formula & space group & theory & volume [Å³/atom] \\
\hline
KVSe2 & R3m & DFT (PBEsol) & 22.9 \\